[r²SCAN] YCuS2 (space group No. 19), (010) surface plane, top layer S, then S: average surface stress (fxx + fyy)/2 (positive in tension) = 1.1 N/m
[r²SCAN] Be (space group No. 194), (10-11) surface plane, top layer Be, then Be: average surface stress (fxx + fyy)/2 (positive in tension) = 2.2 N/m
[r²SCAN] SnV4S8 (space group F-43m), (100) surface, ending in 2 S over 2 S and 2 V: average surface stress (fxx + fyy)/2 (positive in tension) = 1.2 N/m
[r²SCAN] Fe2NiGa inverse Heusler alloy, (110) surface plane, top layer Fe2NiGa, then Fe2NiGa: average surface stress (fxx + fyy)/2 (positive in tension) = 2.3 N/m